DFT results

cubic gallium antimonide GaSb (F-43m), O_Sb substitutional defect at a 90° Shockley partial with Ga core, Burgers vector 1/6⟨112⟩, line along ⟨110⟩, glide plane (111), core structure: glide set, with the double-period reconstruction, one defect per 17.3 Å of line; HSE06 on r2SCAN geometries (remark: not checked against measurements; includes the potential of a charged line, which depends on the cell; an electronic state is unsure); ε(+1/-1) − E_VBM,bulk at the core 0.46 eV